First-principles data

compound; system; theory; remark; Bader atomic charge of the Ti atom taking part in the reaction, at the transition state [e]; Bader atomic charge of the Zr atom taking part in the reaction, at the transition state [e]
bare (100) face of TiN; "reaction [C6H6N]* + Zr(NMe2)4 → NMe2* + [C6H6N]Zr(NMe2)3* (Zr(NMe2)4 = tetrakis(dimethylamido)zirconium) at a full inhibitor layer of aniline (bound by aniline → C6H6N* + ½ H2; 4.5 per nm²), less one molecule per cell,, 1.78 nm² surface unit cell"; r2SCAN+rVV10; an unconfirmed saddle; 1.91; 2.33